Simulation summary

| Crystal | System | Functional | Remark | Result |
|---|---|---|---|---|
| vapor-phase conversion of Co(CO)2(NO) into CoH(SiHCl2)(CO)2(NO) via SiH2Cl2 oxidative addition | - | PW6B95-D3(BJ)//ωB97X-D3(BJ) | the same calculation in ωB97M-V missed its lab check on activation energies; the saddle lies below the product; spin-contaminated; part of the path wasn't followed, so the barrier may be higher | transition-state enthalpy at 298 K (relative to the separated reactants, singlet path) -48.0 kJ/mol |
| vapor-phase conversion of MoCl4 into MoH2Cl4 via H2 oxidative addition | - | r2SCAN-D4//ωB97X-D3(BJ) | the same calculation in ωB97M-V missed its lab check on activation energies; part of the path wasn't followed, so the barrier may be higher | transition-state enthalpy at 298 K (relative to the separated reactants, singlet path) 179.1 kJ/mol |
| gas-phase ligand exchange between IrF6 and BH3 to form IrHF5 and BH2F | - | ωB97M-V//ωB97X-D3(BJ) | not checked against measurements; DFT didn't confirm the whole path; strong spin-orbit coupling is left out | transition-state enthalpy at 298 K (relative to the separated reactants, quartet path, step 2 of 2) -48.1 kJ/mol |
| gas-phase reaction RuCp2 + Si(NH2)4 → Ru(NH2)Cp + Si(NH2)3(cyclo[CHCHCHCHCH]) | second reactant: a molecular model of an amino group; surface modeled: silicon nitride | PBE0-D3(BJ)//ωB97X-D3(BJ) | not checked against measurements; another of the model's groups binds in the highest saddle, which may lie too low | transition-state enthalpy at 298 K (relative to the separated reactants, singlet path, step 1 of 2) 228.3 kJ/mol |
| gas-phase ligand exchange Ni(CH2CHCH2)Cp + AlCl3 → Ni(CH2CHCH2)Cl + AlCpCl2 | - | PBE0-D3(BJ)//ωB97X-D3(BJ) | not checked against measurements | transition-state enthalpy at 298 K (relative to the separated reactants, singlet path, step 1 of 2) -41.7 kJ/mol |
| gas-phase formation of Rh(SiCl3)(CO)2 and SiCl4 from RhCl(CO)2 and Si2Cl6 by silylation | - | PW6B95-D3(BJ)//ωB97X-D3(BJ) | not checked against measurements | transition-state enthalpy at 298 K (relative to the separated reactants, singlet path, step 1 of 2) -21.3 kJ/mol |
| gas-phase ligand exchange Ru(Me-amd)2(CO)2 + Si2H6 → RuH(Me-amd)(CO)2 + CH3NC(CH3)N(CH3)SiH2SiH3 | Me-amd: N,N'-dimethylacetamidinate | ωB97M-V//ωB97X-D3(BJ) | not checked against measurements | transition-state enthalpy at 298 K (relative to the separated reactants, singlet path, step 1 of 2) 57.2 kJ/mol |
| gas-phase reaction Al(CH3CH(CH3)O)(CH3)2 + HOSiH2OSiH2OH → Al(OSiH2OSiH2OH)(CH3CH(CH3)O)(CH3) + CH4 | path: direct proton transfer from the second OH; second reactant: a molecular model of a pair of neighbouring silanols; surface modeled: silica | r2SCAN-D4//ωB97X-D3(BJ) | not checked against measurements | transition-state enthalpy at 298 K (relative to the separated reactants, singlet path, step 1 of 2) -68.3 kJ/mol |